DFT results

Crystal & Symmetry & System & Functional & Result \\
\hline
Fe2PtPd & Cmmm & at 8 GPa & PBEsol & lattice parameter along the a axis 5.299 Å; cell parameter along the b axis 7.366 Å; lattice parameter c 2.648 Å; mass density 13.28 g/cm³; mean distance to the closest neighbouring atom 2.627 Å; shortest Fe–X distance (X in the first shell) 2.627 Å \\
Ge7SiC8 & P3m1 & - & rev-vdW-DF2 & lattice parameter along the a axis 2.992 Å; lattice parameter c 26.69 Å; mass density 5.077 g/cm³; mean distance to the closest neighbouring atom 1.892 Å \\
C2 Ge1 Pb3 & Cmc2_1 & - & PBEsol & lattice parameter along the a axis 3.647 Å; cell parameter along the b axis 23.99 Å; lattice parameter c 5.979 Å; mass density 9.122 g/cm³; mean distance to the closest neighbouring atom 2.366 Å; shortest C–X distance (X in the first shell) 2.259 Å \\
Al2 O5 Sn1 & P-1 & ε_biax = +1.6% in the (001) plane & PBE & lattice parameter along the a axis 5.923 Å; cell parameter along the b axis 7.688 Å; lattice parameter c 8.383 Å; mass density 4.684 g/cm³; mean distance to the closest neighbouring atom 1.905 Å; shortest O–X distance (X in the first shell) 1.861 Å \\
Bi1 Ge1 S4 Sb1 & I-4m2 & pressurized to 6 GPa & PBEsol & lattice parameter along the a axis 5.353 Å; lattice parameter c 10.42 Å; mass density 5.912 g/cm³; mean distance to the closest neighbouring atom 2.623 Å; shortest Bi–X distance (X in the first shell) 2.677 Å; longest center-to-vertex distance in the Bi coordination polyhedron 2.760 Å \\
O5 Ta1 V1 & P2/m & - & PBEsol & lattice parameter along the a axis 3.823 Å; cell parameter along the b axis 3.659 Å; lattice parameter c 12.51 Å; mass density 5.931 g/cm³; mean distance to the closest neighbouring atom 1.825 Å; β angle of the conventional unit cell 93.61 degrees \\
Mo2 Nb1 Se4 & C2/m & +3% strain applied along the [001] axis & PBEsol & lattice parameter along the a axis 13.62 Å; cell parameter along the b axis 3.235 Å; lattice parameter c 6.461 Å; mass density 7.718 g/cm³; mean distance to the closest neighbouring atom 2.538 Å; shortest Se–X distance (X in the first shell) 2.490 Å \\
ScIn2AlO6 & R3 & -1% uniaxial strain along [0001] & PBEsol & lattice parameter along the a axis 5.277 Å; lattice parameter c 13.82 Å; mass density 5.942 g/cm³; mean distance to the closest neighbouring atom 1.981 Å; shortest Sc–X distance (X in the first shell) 2.038 Å; longest center-to-vertex distance in the Sc coordination polyhedron 2.182 Å \\
O6 Pb2 Sn1 Zr1 & P4/mmm & - & r²SCAN & lattice parameter along the a axis 4.134 Å; lattice parameter c 8.196 Å; mass density 8.537 g/cm³; mean distance to the closest neighbouring atom 2.216 Å; shortest Pb–X distance (X in the first shell) 2.885 Å; longest center-to-vertex distance in the Pb coordination polyhedron 2.937 Å \\
MgCdSnGeO6 & R3 & - & r²SCAN & lattice parameter along the a axis 5.247 Å; lattice parameter c 13.79 Å; mass density 6.424 g/cm³; mean distance to the closest neighbouring atom 1.969 Å \\
Nb1 S2 Se2 W1 & P-6m2 & +3% strain applied along the [0001] axis & PBE+D3(BJ) & lattice parameter along the a axis 3.270 Å; lattice parameter c 12.78 Å; mass density 7.000 g/cm³; mean distance to the closest neighbouring atom 2.504 Å; shortest Nb–X distance (X in the first shell) 2.572 Å; longest center-to-vertex distance in the Nb coordination polyhedron 2.572 Å \\
HfZr2NbN4 & R3m & - & PBEsol & lattice parameter along the a axis 3.180 Å; lattice parameter c 31.09 Å; mass density 9.329 g/cm³; mean distance to the closest neighbouring atom 2.233 Å; shortest Nb–X distance (X in the first shell) 2.214 Å; longest center-to-vertex distance in the Nb coordination polyhedron 2.242 Å \\